crystal & space group & system & method & remark & density of electronic states g(E) within roughly 0.2 eV on either side of the Fermi level [states/eV per atom] \\
\hline
YZrCu$_2$Al$_2$ & P$\bar{6}$m2, hexagonal & - & optB88-vdW & - & 0.812 \\
LaZnAl2Si & I4mm & - & HSE06 & - & 0.430 \\
CaIr$_2$SiGe & I4mm, tetragonal & - & HISS & - & 0.200 \\
Pd2PtSn & P4/mmm & -3% biaxial strain in the (001) plane & r2SCAN & doubtful: the average over energy may be far from the value at the Fermi level itself, and can even change the other way & 0.250 \\